First-principles data

Formula, Case, Method, Remark, ¹⁷O quadrupolar coupling constant C_Q [MHz]
amorphous InGaZnO4 (cooled at 270 K/ps), "O atom (bonded to 2 Ga and 1 Zn at 1.88 to 2.00 Å), defect-free, quenched sample 7", LAK on r2SCAN geometries, such values missed their lab check; a learned potential made the glass, 4.50